First-principles data

| Compound | Symmetry | System | Method | Remark | Result |
|---|---|---|---|---|---|
| Hf2Nb16C15 | P1 | far pair | HSE12 | doubtful: it includes the strain energy of another functional's geometry | interaction energy of the pair (negative for attraction) 0.143 eV |
| ZrNb₃C₂N₂ | #123 | (110) face, 6.7 Å thick | r2SCAN | - | mean distance to the nearest neighbour 2.160 Å; distance between the film's outermost nuclei 4.756 Å; shortest distance between two atoms 2.013 Å |
| Mg12In3Bi | P4/mmm | neutral Mg vacancy (site 1 of 5), 32-atom cell, from the pure elements | PET-OMAD-S (machine-learned potential) | - | formation energy 0.67 eV |
| TiSnPt₂Se₈ | #156 | neutral antisite Sn on the Pt sublattice (site 1 of 2), 36-atom cell, chemical potentials of the pure elements | r2SCAN | doubtful: it includes the strain energy of another functional's geometry | formation energy 0.14 eV |